Simulation summary

At the DFT-r2SCAN level, HfCoRuAl (space group F-43m) shows a nearest-neighbour Co–Al distance of 2.65 Å, a nearest-neighbour Hf–Co distance of 2.65 Å and a nearest-neighbour Hf–Ru distance of 2.65 Å.
At the DFT-r2SCAN level, Ti5CrRu6 (space group Immm) shows a nearest-neighbour Ti–Ru distance of 2.60 Å and a nearest-neighbour Cr–Ru distance of 2.65 Å.
According to DFT-r2SCAN, ScNi₄In (space group F4̄3m, No. 216) has a first-neighbor distance r(Ni–Ni) of 2.41 Å, a nearest-neighbour Ni–In distance of 2.83 Å and a nearest-neighbour Sc–Ni distance of 2.83 Å.
At the r2SCAN+rVV10 level, RbAg₂PSe₄ (space group I4̄2m, No. 121) shows a nearest-neighbour P–Se distance of 2.22 Å, a nearest-neighbour Ag–Se distance of 2.70 Å and a nearest-neighbour Rb–Se distance of 3.34 Å.
According to DFT-r2SCAN, ZrPdPtAl (space group F4̄3m, No. 216) has a nearest-neighbour Pd–Al distance of 2.79 Å, a nearest-neighbour Zr–Pd distance of 2.79 Å and a nearest-neighbour Zr–Pt distance of 2.79 Å.
According to DFT-r2SCAN, ordered SrAu₂Sn₀.₅Si₁.₅ (space group P4̄m2, No. 115) has a nearest-neighbour Au–Si distance of 2.44 Å, a nearest-neighbour Au–Sn distance of 2.75 Å and a nearest-neighbour Sr–Au distance of 3.36 Å.
At the DFT-r2SCAN level, LaBiO₂S (space group P3m1, No. 156) shows a nearest-neighbour Bi–O distance of 2.33 Å, a nearest-neighbour La–O distance of 2.41 Å and a nearest-neighbour Bi–S distance of 3.01 Å.
At the r2SCAN+rVV10 level, PbInI₃ (space group R3̄, No. 148) shows a nearest-neighbour Pb–I distance of 3.21 Å and a nearest-neighbour In–I distance of 3.37 Å.
At the DFT-r2SCAN level, YTa2Ru3 (space group P4/mmm) shows a nearest-neighbour Ta–Ru distance of 2.63 Å and a nearest-neighbour Y–Ru distance of 3.09 Å.
According to DFT-r2SCAN, CrNi₁₂Ge₃ (space group P4/mmm, No. 123) has a nearest-neighbour Cr–Ni distance of 2.48 Å, a first-neighbor distance r(Ni–Ni) of 2.48 Å and a nearest-neighbour Ni–Ge distance of 2.49 Å.
According to DFT-r2SCAN, HfPd₂Zn₃ (space group P4mm, No. 99) has a nearest-neighbour Pd–Zn distance of 2.64 Å, a first-neighbor distance r(Zn–Zn) of 2.66 Å and a nearest-neighbour Hf–Pd distance of 2.82 Å.
At the DFT-r2SCAN level, Ba₂PtRhO₆ (space group C2/m, No. 12) shows a nearest-neighbour Rh–O distance of 2.00 Å, a nearest-neighbour Pt–O distance of 2.02 Å and a nearest-neighbour Ba–O distance of 2.60 Å.
At the DFT-r2SCAN level, CaAu₈Sn₂ (space group Immm, No. 71) shows a first-neighbor distance r(Au–Au) of 2.70 Å, a nearest-neighbour Au–Sn distance of 2.80 Å and a nearest-neighbour Ca–Au distance of 3.13 Å.
According to DFT-r2SCAN, Ca₂MgH₆ (space group P3̄m1, No. 164) has a nearest-neighbour Mg–H distance of 1.91 Å and a nearest-neighbour Ca–H distance of 2.36 Å.
According to r2SCAN+rVV10, K₂Pd₂Tl (space group R3̄m, No. 166) has a nearest-neighbour Pd–Tl distance of 2.72 Å and a nearest-neighbour K–Pd distance of 3.10 Å.
At the DFT-r2SCAN level, Cr₄Al₁₃Si₄ (space group F4̄3m, No. 216) shows a nearest-neighbour Cr–Si distance of 2.37 Å, a nearest-neighbour Al–Si distance of 2.39 Å and a nearest-neighbour Cr–Al distance of 2.45 Å.